First-principles data

| Compound | Space group | System | Theory | Remark | Surface energy γ [J m-2] |
|---|---|---|---|---|---|
| trigonal LaLi₃N₂ | P3̄m1 | (101̄2) face | r2SCAN | - | 0.3 |
| tetragonal Pt₅Pd₃Ni₂ | P4/mmm | (102) face | r2SCAN | - | 1.9 |
| tetragonal Be₂Cu₂Ni | I4/mmm | (001) face, non-spin-polarized | r2SCAN | - | 1.9 |
| tetragonal TiZrZn₁₂Ba₁₂S₂₈ | I4/m | (121) face | r2SCAN | - | 0.6 |
| hexagonal Al₃MnTa₂ | P6₃/mmc | (101̄1) face | r2SCAN | - | 2.3 |
| orthorhombic PbO | Imma | (031) face | r2SCAN | - | 0.2 |
| orthorhombic Nb₂SrSe₄ | Pmmn | (010) face | r2SCAN | - | 0.8 |
| orthorhombic HfCa₆O₈ | Cmmm | (201) face | r2SCAN | - | 0.8 |
| rhombohedral Ca₃SiO | R3̄m | (112̄0) face | r2SCAN | may be polar | 1.4 |
| cubic OsTeSe | P2₁3 | (111) face | r2SCAN | may be polar | 1.4 |
| Ta2Ru4SnGe | I41/amd | (213) surface | r2SCAN | - | 2.1 |
| Pr3Os4Ge13 | Pm-3n | (210) surface | r2SCAN | - | 1.1 |
| Zn(OH)F | Pnma | (100) surface | r2SCAN | - | 0.5 |
| tetragonal Zr₃Si | P4₂/n | (121) face | r2SCAN | - | 2.0 |
| hexagonal Au₃Ag₂Pt₃B | P6̄2m | (112̄0) face | r2SCAN | perhaps lowered by a distortion | 0.9 |
| hexagonal MoAs | P6̄m2 | (112̄1) face | r2SCAN | - | 1.7 |
| orthorhombic B₄AsP₃ | Pmn2₁ | (100) face | r2SCAN+rVV10 | - | 1.8 |
| triclinic Cu₃Gd₁₁CeSrO₂₄ | P1 | (101̄) face | r2SCAN | may be polar | 1.1 |
| triclinic WLi₃NaO₅ | P1̄ | (111̄) face | r2SCAN | - | 0.6 |
| monoclinic FeSb₈B₇F₆₄ | Cm | (021) face | r2SCAN+rVV10 | - | 0.1 |
| orthorhombic FeTbB₄ | Pbam | (041) face | r2SCAN | - | 2.2 |
| hexagonal AlCu₃Ho₃Si₂ | P6̄2m | (303̄1) face | r2SCAN | - | 1.5 |
| monoclinic SF₈ | C2/c | (001) face | r2SCAN | - | 0.0 |
| orthorhombic Ni₃Ce | Pmma | (011) face, non-spin-polarized | r2SCAN+rVV10 | - | 1.9 |